{"formula": "Li2SrSnSe4", "sg": "I-42m", "xc": "PET-MAD-S 1.6 (machine-learned potential)", "energy of formation [eV/atom]": -1.33}
{"formula": "Cr₃GaN", "sg": "Cmcm, orthorhombic", "case": "lattice parameters set to Ti₃GaN values", "xc": "HSE06 hybrid DFT", "calculated band gap [eV]": 0.00}